orthorhombic LaAuOS (space group Cmme) / vdW-DF2 / bulk modulus B: 69 GPa
rhombohedral Cu<sub>3</sub>Si<sub>2</sub> (space group R-3m) / HSE06 hybrid DFT / bulk modulus B: 124 GPa
trigonal SnPb<sub>3</sub>Ge<sub>4</sub> (space group P3m1) / DFT-LDA / bulk modulus B: 48 GPa
hexagonal rubidium orthoarsenate (space group P6<sub>3</sub>) / HSE06 hybrid DFT / bulk modulus B: 9 GPa
orthorhombic Mo<sub>2</sub>RhNi (space group Pmmm) / MACE-MPA-0 (machine-learned potential) / bulk modulus B: 256 GPa
TiAgAl5 (space group P4/mmm) / PET-OMAD-S (machine-learned potential) (remark: doubtful: it relaxed to a cell whose proportions differ from the given one's by over 8%) / bulk modulus B: 96 GPa
trigonal CdTiWO<sub>6</sub> (space group P312) / DFT (PBEsol) / bulk modulus B: 131 GPa
rhombohedral ordered KTa<sub>0.5</sub>Nb<sub>0.5</sub>O<sub>3</sub> (space group R3m) / DFT (PBEsol) / bulk modulus B: 158 GPa
cubic Ti<sub>7</sub>In (space group Fm-3m) / PET-MAD-S 1.6 (machine-learned potential) / bulk modulus B: 101 GPa
orthorhombic Sc<sub>2</sub>HfRu<sub>3</sub>Si<sub>3</sub> (space group Amm2) / PET-MAD-S 1.6 (machine-learned potential) / bulk modulus B: 163 GPa
monoclinic Sn<sub>2</sub>MnTe<sub>4</sub> (space group C2/m) / MACE-MPA-0 (machine-learned potential) / bulk modulus B: 30 GPa
orthorhombic ordered In<sub>0.4</sub>Al<sub>0.6</sub>As<sub>0.6</sub>Sb<sub>0.4</sub> (space group Imm2) / SevenNet-0 (machine-learned potential) / bulk modulus B: 50 GPa